Calculated properties

DFT-HSE06 predicts that interstitial Ta in diamond cubic Si [Fd-3m] (charge 0, spin 1/2, about C3v symmetry, nucleus: Si with 4 Si at 2.34 to 2.35 Å, 4.53 Å from the atom with the most spin, mean of 3 alike) (remark: sensitive to the k-mesh; the isotropic part lacks core polarization) has a ²⁹Si principal hyperfine coupling constant (smallest in magnitude) of -16.0 MHz, a ²⁹Si principal hyperfine coupling constant (intermediate in magnitude) of -16.0 MHz and a largest-magnitude principal value of the ²⁹Si hyperfine tensor of -17.7 MHz.